Q: What does r²SCAN+rVV10 give for FeTa2S6 [Cm] (at 600 K)?
A: The grain-interior phonon thermal conductivity parallel to a at 100 nm grain size is 8.0 W/m·K, the grain-interior phonon thermal conductivity parallel to b at 100 nm grain size is 7.9 W/m·K and the intragranular κ_lat along the c axis (grain size 100 nm) is 1.4 W/m·K.

Q: What does r²SCAN with spin–orbit coupling give for negative charge carriers (e⁻) in Hf3O10Sr4 [I4/mmm, no. 139]?
A: The largest ratio of power factor to scattering time at 600 K with a thermopower of at least 100 μV/K in magnitude is 13 ×10¹⁰ W/(m K² s) and the largest ratio of power factor to scattering time at 900 K with a thermopower of at least 100 μV/K in magnitude is 26 ×10¹⁰ W/(m K² s).

Q: What does r²SCAN+rVV10 and r²SCAN give for GaAlCl4 (gallium(I) tetrachloroaluminate) [Pnna, no. 52]?
A: The frequency of the most intense IR-active phonon is 476 1/cm, the intensity of the strongest infrared line is 347 km/mol, the total infrared intensity is 1408 km/mol and the frequency of the highest polar LO mode is 530 1/cm.

Task: estimate the r²SCAN+rVV10 result for CaSc2Te4 [P2/m, no. 10].
Answer: root-mean-square displacement of tellurium atoms along a at 298 K 0.099 Å, rms displacement of Te along the b axis at 298 K 0.098 Å and √⟨u_c²⟩ of Te at 298 K 0.104 Å